When W at the Hf position next to Ba at the Hf position (W_Hf–Ba_Hf) in monoclinic hafnium(IV) oxide in P21/c (charge -1, spin 1/2, about C1 symmetry, nucleus: O with 1 W at 2.11 Å and 3 Hf at 2.20 to 2.30 Å, 2.11 Å from the atom with the most spin) is calculated with DD-PBE0 on HSE06 geometries (remark: the sign means little, as η is near 1), the ¹⁷O NQCC is -1.54 MHz.